Calculated properties

LDA gives Ti2AlAgO6 (space group P4/mmm, no. 123) a calculated VBM–CBM gap of 0.00 eV.